Simulation summary

Crystal & Symmetry & Case & Functional & Result & lab value \\
\hline
W2Te3S & Cm & - & HSE06 & calculated minimum direct energy gap 1.38 eV & - \\
MgCu4Sn-type Ni₄MgGd & - & - & r2SCAN & mass per unit volume 8.19 g/cc; formation energy ΔEcp relative to the most competing phases -44 meV/atom; cohesive energy of the solid 4.37 eV per atom; electronic density of states at the Fermi level N(EF) 0.51 per eV per atom & - \\
NbO₂I & #62 & - & r2SCAN & mass per unit volume 4.78 g/cc; formation energy ΔEcp relative to the most competing phases 36 meV/atom; cohesive energy of the solid 5.51 eV per atom & - \\
AlIrMn & #119 & - & PBE & net magnetization 0.00 μ_B/atom & - \\
FeFrF₃ & #15 & - & HSE06 & calculated electronic band gap 3.01 eV & - \\
PtCa₂O₄ & #55 & - & r2SCAN & volume per atom 12.5 Å3/atom & - \\
Ti₂CsOTe₂ & #123 & - & a learned potential, Reuss's bound at 300 K, on a structure that the potential relaxed and DFT didn't & KR (300 K, MLIP) 43.5 GPa & - \\
Sr2GaMoO6 & R-3 & - & r2SCAN & E_f -2.64 eV per atom & - \\
TcLi₂O₃ & #12 & - & r2SCAN & volume per atom 8.9 Å3/atom & - \\
Os₂FeO₆ & #12 & - & r2SCAN+U & formation energy ΔEcp relative to the most competing phases 26 meV/atom; electronic density of states at the Fermi level N(EF) 0.08 per eV per atom & - \\
Ga₃Ni₄Co₂Nb₃ & #164 & NSP calculation & PBE & calculated electronic band gap 0.00 eV & - \\
GaNiSc & #62 & - & r2SCAN & B0 118 GPa & - \\
EuLiSb & #62 & - & r2SCAN & largest atom-resolved magnetic moment 6.90 μB; Js 1.04 T; unsigned degree of spin polarisation at EF 100 %; magnetic energy difference ΔE = E_other − EFM (lowest-energy other order) 11 meV per magnetic atom & - \\
EuPo & Fm-3m & - & r2SCAN+rVV10 & mass per unit volume 8.08 g/cc; formation energy ΔEcp relative to the most competing phases -283 meV/atom; cohesive energy of the solid 4.10 eV per atom; electronic density of states at the Fermi level N(EF) 0.13 per eV per atom & - \\
ScY₃O₆ & #148 & NSP calculation & PBE & E_f -3.57 eV per atom & - \\
Al₂CuPN₄ & #121 & - & r2SCAN & volume per atom 9.9 Å3/atom & - \\
Mg3BrCl5 & P63cm & - & r2SCAN+rVV10 & net magnetization 0.00 μ_B/atom & - \\
ZnZr₃ & #221 & - & r2SCAN & E_f -0.13 eV per atom & - \\
AlCo₂Y₂ & #71 & NSP calculation & r2SCAN & E_f -0.23 eV per atom & - \\
Tb₂S₃ & #63 & - & r2SCAN & mass per unit volume 5.95 g/cc & Tb2S3 (type A, Pnma): density = 6.35 g/cm³ (calculated (X-ray) density) \\
PdNiNb & #44 & - & r2SCAN & mass per unit volume 10.00 g/cc; formation energy ΔEcp relative to the most competing phases 60 meV/atom; cohesive energy of the solid 5.35 eV per atom; electronic density of states at the Fermi level N(EF) 0.66 per eV per atom & - \\
Ni₂Li₅H₁₃ & #8 & - & r2SCAN & volume per atom 7.8 Å3/atom & - \\
CdGeP2 & Pna21 & - & r2SCAN+D4 & mass per unit volume 4.61 g/cc; formation energy ΔEcp relative to the most competing phases -18 meV/atom & CdGeP2 (chalcopyrite, I-42d): density = 4.48 g/cm³ \\
BiRuBr & P63/m & - & PBE & largest atom-resolved magnetic moment 0.31 μB; Js 0.05 T; unsigned degree of spin polarisation at EF 9 %; magnetic energy difference ΔE = E_other − EFM (lowest-energy other order) 1 meV per magnetic atom & - \\